Computed values

- A-La₂O₃, palladium replacing lanthanum, chemical potentials referenced to the elemental phases: DFT-HSE06 (remark: a hybrid suits this metal reservoir poorly; not checked against measurements) defect formation energy at the valence band maximum (q = -3) 16.65 eV
- ScAl (Pm-3m), O trapped at a vacancy of Al, O next to 1 Al and 4 Sc: DFT-r2SCAN QTAIM atomic charge q(O) -1.63 e, O Bader volume 13.2 Å3
- monoclinic HfO₂, tungsten–oxygen complex (W_{Hf}–Oᵢ), global-minimum configuration found for each charge state: DFT-r2SCAN (remark: not checked against measurements) trace of the relaxation volume tensor for q = -1, EF at the VBM -2.2 Å3, V_rel (q = -1, EF = CBM) -3.1 Å3
- amorphous SiO₂ with a surface Si-CH₃ density of 4.1 nm⁻², C atom (in a molecule with no bond to the surface; bonded to 2 H, N and C; one of 4 alike) of intact adsorbed SiH2(NEt2)2, surface coverage 0.69 nm⁻²: HSE06 ΔSCF on r2SCAN+rVV10 geometries (remark: not checked against measurements; one small patch, and a learned potential made the glass) core-level C 1s binding-energy shift (relative to C bonded to 2 H, N and C in gaseous SiH2(NEt2)2) -1.13 eV
- HfO₂ in the tetragonal P42/nmc structure with Gd replacing 6.25% of the cations and F replacing 3.12% of the anions, zero stress, one Hf₃₀Gd₂O₆₂F₂ special quasirandom structure (SQS): DFT-r2SCAN (remark: the same calculation in r2SCAN+rVV10 missed its lab check; the tetragonal cell is distorted, and is tetragonal only on average) one third of the trace of the static dielectric tensor at fixed strain 44.8, minimum principal value of the static relative permittivity tensor at fixed strain 19.0, middle eigenvalue of the static dielectric tensor at fixed strain 47.5, largest eigenvalue of the static dielectric tensor at fixed strain 67.9
- adsorbed BCl on Ru(0001): r2SCAN+rVV10//rev-vdW-DF2 (remark: the same calculation in rev-vdW-DF2 missed its lab check) formation energy relative to BH₃(g), HCl(g) and H₂(g) -2.70 eV
- an isolated pair of neutral Se and Os atoms, lowest electronic state found, relative to the separate atoms: scalar-relativistic LDA (remark: not checked against measurements) pair interaction energy at an interatomic distance of 0.35 Å 8817.4 eV, pair interaction energy at an interatomic distance of 0.4 Å 6028.8 eV, pair interaction energy at an interatomic distance of 0.45 Å 4251.3 eV, pair interaction energy at an interatomic distance of 0.5 Å 3041.1 eV, pair interaction energy at an interatomic distance of 0.6 Å 1585.9 eV, pair interaction energy at an interatomic distance of 0.7 Å 882.4 eV
- the reaction N2H4* → NH2NH* + H* on Ni(111): harmonic transition-state theory on optB88-vdW//rev-vdW-DF2 (remark: the same calculation in rev-vdW-DF2 missed its lab check on barriers) log10 k_fwd (s⁻¹) at 200 °C 5.5, log10 k_fwd (s⁻¹) at 300 °C 6.9, log10 k_fwd (s⁻¹) at 400 °C 7.9, common logarithm of the rate constant of the back reaction in s⁻¹ per site, at 300 °C and unit coverages 2.3, log10 of the reaction probability per incident gas molecule at 300 °C -0.1
- non-crystalline Al₂O₃ with 7.2 surface OH groups per square nanometer, reaction O-H* + MoF6 → O-MoF5* + HF at a full inhibitor layer of bis(dimethylamino)dimethylsilane (bound by SiMe2(NMe2)2 + H* → SiC4H12N* + C2H7N; 1.8 per nm²), cell footprint 1.11 nm²: rev-vdW-DF2//r2SCAN+rVV10 (remark: not checked against measurements; one patch of a glass that a learned potential made; the slab has a lower form) ΔEr for forming the adsorbed products from the non-interacting reactants -1.62 eV, energy of the separated products relative to the separated reactants -0.95 eV
- HfSiO₄ (I4₁/amd), nitrogen–hydrogen complex (N_{O}–Hᵢ), charge -1, spin 1/2, about C1 symmetry, nucleus: Hf with 8 O at 2.18 to 2.31 Å, with the most spin: DFT-HSE06 (remark: hardly checked against measurements for such a metal; this charge is never the stable one; the orbital term is left out, and may be large; the isotropic part lacks core polarization) smallest-magnitude principal value of the ¹⁷⁷Hf hyperfine tensor -111 MHz, ¹⁷⁷Hf principal hyperfine coupling constant (middle by magnitude) -113 MHz, hafnium-177 hyperfine interaction tensor eigenvalue farthest from zero -170 MHz
- LiC₆ (P6/mmm): DFT-PBEsol unit-cell parameter a 4.3095 Å, c 3.6602 Å; vs measured: a = 4.305, c = 3.706 Å (first-stage graphite intercalation compound)
- Si(001)-(2×1):H surface, apart from the reacting sites, reaction Br* + H* → HBr(g) (recombinative desorption) at neighbouring atoms of two dimers in one row (Ge-Br and Ge-H), cell cross-section 2.36 nm² parallel to the surface: r2SCAN+rVV10 (remark: this method missed its lab check on barriers; no saddle was found) activation barrier 2.57 eV
- ordered In₀.₁₂₅Al₀.₈₇₅N (Cm), silicon at an interstitial site, alloy with an ordered atomic arrangement: r2SCAN with HSE06 band edges (remark: a lower state may be missing; not converged with the cell's size; the host's gap may be too narrow) E(0/1-) - E_VBM 3.54 eV, E_CBM - E(0/1-) 0.99 eV
- amorphous Ga-Zn oxide (Ga:Zn = 2:1), Ga atom (neighbours O at 1.82, 1.87, 1.92 and 1.96 Å; nearest metal Ga at 3.03 Å; 2.44 Å from the defect) at an O vacancy (charge +2; the missing O was bonded to 3 Ga; nearest metals Ga at 2.0 Å, Ga at 2.2 Å, Ga at 2.4 Å, Zn at 3.1 Å and Ga at 3.1 Å): LAK ΔSCF on r2SCAN geometries (remark: not checked against measurements; a learned potential made the glass; without the cell's charged background, about 0.2 eV higher per unit of positive charge) Ga 2p core-level binding energy shift relative to the Ga average in the defect-free film 1.09 eV
- fcc Ir (Fm-3m), Sn migration by the vacancy mechanism, path: the lowest for long-range travel, on Ir's site, paired with a vacancy of Ir: DFT-r2SCAN (remark: the same calculation in PBEsol missed its lab check) lowest principal value of the migration dipole tensor, P_saddle − ⟨P_ground⟩ with the ground state averaged over its orientations (positive when it dilates the lattice) -0.2 eV, middle principal value of the elastic dipole difference between the transition state and the orientational average of the ground state, positive for expansion 5.2 eV, highest principal value of the activation elastic dipole tensor (saddle point minus orientation-averaged ground state, positive for expansion) 19.0 eV
- Cu, hafnium substitutional: DFT-r2SCAN (remark: the same calculation in PBEsol missed its lab check) elastic dipole P, with Pij = P δij (positive for expansion of the host) 11.0 eV
- amorphous 1:1:2 indium-gallium-zinc oxide, O atom (bonded to 1 In and 3 Zn; 2.90 Å from the defect) at an O vacancy (charge 0; the missing O was bonded to 1 Ga and 3 Zn; nearest metals Ga at 1.4 Å, Zn at 1.7 Å, Zn at 2.0 Å, Zn at 2.2 Å and In at 2.9 Å): DFT-r2SCAN (remark: such values missed their lab check; a learned potential made the glass) ¹⁷O quadrupolar coupling constant C_Q -1.43 MHz, quadrupole asymmetry parameter η 0.74
- the gas-phase dissociative electron attachment e⁻ + Ir(acac)(CO) → Ir(acac)⁻ + CO, acac: acetylacetonato: r2SCAN-D4//ωB97X-D3(BJ) (remark: not checked against measurements; a ground state's spin is unsure) 0 K thermochemical threshold energy 2.70 eV
- ordered Hf₀.₅Zr₀.₅O₂ (P-1), tantalum replacing hafnium, alloy with an ordered atomic arrangement: G₀W₀@r2SCAN + r2SCAN relaxation energies (remark: spin-orbit coupling matters here, and is left out; less sure for a partly filled d or f shell; the host's gap may be too narrow; not converged with the cell's size; not checked against measurements) E(1+/0) - E_VBM 4.71 eV
- non-crystalline InGaZnO₄, Zn atom (bonded to 4 O; 3.35 Å from the defect) at interstitial H (charge -1; as H on metal; nearest metals Zn at 1.7 Å, In at 2.1 Å, Zn at 2.9 Å, Ga at 3.0 Å and In at 3.2 Å): DFT-r2SCAN (remark: such values missed their lab check; a learned potential made the glass; usually not the lowest form at this charge; includes a lasting rearrangement of the glass) ⁶⁷Zn quadrupolar coupling constant C_Q 20.7 MHz, quadrupole asymmetry parameter η 0.45
- O-transfer step from adsorbed MoOCl₃ to the Mo(110) surface, MoOCl₃* → MoCl₃* + O*: harmonic transition-state theory on r2SCAN+rVV10//rev-vdW-DF2 (remark: the same calculation in rev-vdW-DF2 missed its lab check on barriers; it probably has a faster way to split; further bonds break past the saddle) log10 k_fwd (s⁻¹) at 200 °C 6.0, log10 k_fwd (s⁻¹) at 300 °C 7.2, log10 k_fwd (s⁻¹) at 400 °C 8.0, common logarithm of the rate constant of the back reaction in s⁻¹ per site, at 300 °C and unit coverages 8.7, log10 of the reaction probability per incident gas molecule at 300 °C 0.0
- Ti at the coincidence interface of Cu(111) with N-terminated TiN(111), substituting on the most open Cu site, one solute atom per 0.66 nm², matched at 4:3 surface cells, rotated by 30°, TiN strained by -2.4% and -2.4%: DFT-r2SCAN (remark: not checked against measurements; an idealized interface, with no sites tried inside the TiN; the two sides sheared, so it depends on the coverage) segregation energy relative to a substitutional site in bulk Cu (negative = favorable segregation) -0.02 eV
- NiAl (Pm-3m), one Ar atom captured by the Ni monovacancy, Ar adjacent to 8 Al and 6 Ni: r2SCAN+rVV10 on rescaled r2SCAN geometries (remark: not checked against measurements; the small cell strains the interstitial, raising its energy) binding energy Eb between the vacancy and the Ar interstitial (zero-point vibrations omitted, positive if binding is favourable) 4.42 eV, trapping energy of interstitial argon at the vacancy (positive if trapping is favourable, including r2SCAN zero-point energy) 4.44 eV
- the reaction AlClI3* → AlClI2* + I* on Al-terminated Al3Ti(110): optB88-vdW//rev-vdW-DF2 (remark: this method puts whole depositions too far uphill; a bond is so stretched that an adsorbate may be little more than its pieces) reaction energy E_rxn, non-interacting separate adsorbates -0.74 eV
- gas-phase dissociative electron attachment e⁻ + Cu(NEtMe) → Cu + NEtMe⁻: B2GP-PLYP-D3(BJ)//ωB97X-D3(BJ) (remark: not checked against measurements) 0 K thermochemical threshold energy 1.39 eV
- gas-phase reaction Bi(NH2)3 → Bi(NH2)2 + NH2: a collision-limit estimate on r2SCAN-D4//PBE0-D3(BJ) (remark: not checked against measurements) log10(k∞,max/s⁻¹) at 200 °C -7.0, log10(k∞,max/s⁻¹) at 300 °C -2.5, log10(k∞,max/s⁻¹) at 400 °C 0.5
- bare, unpassivated (001) surface of the C54 polymorph of TiSi₂, C atom (bonded to H and 2 C; one of 4 alike) of intact adsorbed CoCp2, surface coverage 0.64 nm⁻²: r2SCAN on r2SCAN+rVV10 geometries (remark: the thin slab distorts; the surface is metastable, as it has a lower form; partly dissociated, with a bond stretched by over 18%; a charge-transfer final state, so the main line may lie higher) Bader atomic charge q(C) in the core-hole final state, hole charge counted -1.24 e, ΔN_Bader of the adsorbate (core-hole state minus ground state, overestimates charge transfer) 0.72
- glassy AlN, reaction Al-N + HF → Al-F + H-N of one molecule with one Al-N bond, for one 2.09 Å bond chosen for a low-energy transition state, attacked Al bonded to 4 N, leaving N bonded to 4 Al at 107°, 107° and 130° to that bond: r2SCAN on r2SCAN+rVV10 geometries (remark: the same calculation in r2SCAN+rVV10 missed its lab check on reaction energies; a learned potential made the glass; other bonds change too; the search is unsure in glasses with a metal; the molecule falls apart with no barrier) ΔE_rxn (vs. free molecule + empty glass, negative = favourable) -2.06 eV
- Al_3 on clean ZrN(100), most stable horizontal arrangement: r2SCAN+rVV10 shortest Al-Al distance in the cluster 3.01 Å, shortest distance to a surface N atom 1.98 Å, net atomic charge summed over the cluster, Bader method 0.40 e, Σm_Hirshfeld over the cluster atoms (spin only) 0.0 μB, metal–support adhesion energy of the whole cluster, with the free cluster held in its adsorbed shape (positive if bound) 8.10 eV
- one Sn atom filling a single Ni vacancy 0.3 Å beneath the Ni/Si-terminated (111) facet of NiSi, off-site relaxation of Sn, indices for a cell with b < a < c: rev-vdW-DF2 (remark: this method missed its lab check on pure metals; metastable, as the impurity lies lower away from the site; reference state: metastable, as a structure with a displaced host atom lies over 1 eV lower) ΔE_seg (this site minus the equivalent site at 4.0 Å depth) -3.05 eV
- amorphous In-Ga-Zn oxide (In:Ga:Zn = 2:1:1), In atom (bonded to 4 O; 3.84 Å from the defect) at an O vacancy (charge 0; the missing O was bonded to 3 In; nearest metals In at 1.7 Å, In at 1.9 Å, In at 2.3 Å, In at 3.1 Å and Ga at 3.3 Å): HSE06 on r2SCAN geometries (remark: such values missed their lab check, which had only other elements; a learned potential made the glass) QCC C_Q for In-115 168 MHz
- normal O site near the interface of an amorphous HfO₂ film on amorphous InGa₃Zn₂O₈, 2.6 Å into the amorphous InGa3Zn2O8 from interface 2, total charge +1, reaction: O-H → H on another O, sought towards the channel's middle: HISS (remark: one path at one site in one model; not checked against measurements) activation energy of the forward reaction 0.60 eV, barrier height for the reverse reaction 0.19 eV, total-energy change from initial to final state 0.41 eV